With DD-r2SCAN, we obtain for P on N's site next to interstitial H in wurtzite GaN (P63mc) (net spin 1 μB at charge 0 and 0 μB at charge -1, in a metastable form at charge 0) (remark: one charge is never the lowest (negative U); such values missed their lab check) an emission linewidth at 0 K for electron capture by the 0 charge state of 0.55 eV and a PL band width W(0 K) for hole capture by the -1 state of 0.37 eV.
Calculations on a pair made of substitutional Zn and Na in an interstitial position in Si-I (total magnetization (μB): 1 for q = 0, 0 for q = -1) with DFT-r2SCAN (remark: less sure for a partly filled level; depends on the cell's size; such values missed their lab check) yield an emission linewidth at 0 K for electron capture by the 0 charge state of 0.08 eV and a PL band width W(0 K) for hole capture by the -1 state of 0.05 eV.
Calculations on F on O's site next to In on Hf's site in monoclinic HfO2 (P21/c) (on the O site with 3 Hf neighbours at a mean 2.08 Å, net spin 1 μB at charge -1 and 0 μB at charge -2) with DFT-HSE06 (remark: one charge is never the lowest (negative U); it has rearranged away from the named sites; one vibration describes it poorly; the host also self-traps holes; such values missed their lab check) yield a PL band width W(0 K) for hole capture by the -2 state of 0.45 eV.
With HISS, we obtain for a pair made of a substitutional P impurity at the C site and the C self-interstitial in 4H-SiC (k-type C site, M = 1 μB (q = +2), M = 0 μB (q = +1), metastable structure at q = +1) (remark: the pair isn't bound at some charges; such values missed their lab check) an emission linewidth at 0 K for electron capture by the +2 charge state of 0.36 eV and a PL band width W(0 K) for hole capture by the +1 state of 0.46 eV.